O-site S (3-fold site) in SrTi2Nb2O6 [#65] (1 in 18) was studied in HSE06, where its computed widest gap in the density of states around EF equals 0.241 eV and its computed gap between the highest occupied and lowest unoccupied levels equals 0.241 eV.

Within r²SCAN+rVV10+SOC, Mo-site La in molybdenum monophosphide [#156] (1 in 18) (remark: doubtful: it includes the strain energy of another functional's geometry) is found to have a ΔE_sub of 2.55 eV.

A neutral vacancy on the Mo sublattice (site 3 of 5) in WMo11 [#71] (24-atom cell, Mo-rich) was studied in r²SCAN+SOC, where its E_f equals 3.32 eV.

Within HSE06, BaAgCuSb2(100) [#129] (9.4 Å film) is found to have a work function Φ of 4.03 eV.

Sn-site Pb (site 1 of 4) in ordered Si0.5Sn0.5 [#156] (1 in 16) was studied in optB88-vdW, where its computed gap between the highest occupied and lowest unoccupied levels equals 0.111 eV.

Sc3IrGa3 [#12] was studied in r²SCAN+SOC, where its near-Fermi-level density of states (DOS, window half-width ≈ 0.4 eV) equals 0.611 states/eV per atom.

LaY3Bi2AsTe [C2/m] was studied in PBEsol, where its computed energy gap equals 0.00 eV.

Within r2SCAN, MgHg2Te3(100) [#36] (6.9 Å film) is found to have an ionization potential (IP) of 5.75 eV.